DFT results

Calculations on palladium impurity at the CSL Σ5 (310)[001] symmetric tilt boundary in fcc copper (one segregated atom for every 0.81 nm² of boundary) with RPBE (remark: the same calculation in r2SCAN missed its lab check) yield an E_seg,min (from a bulk Cu substitutional site, negative if bound) of -0.34 eV.